SrAgP (strontium silver phosphide) (P63/mmc); r²SCAN+rVV10; net spin moment 0.00 μB per atom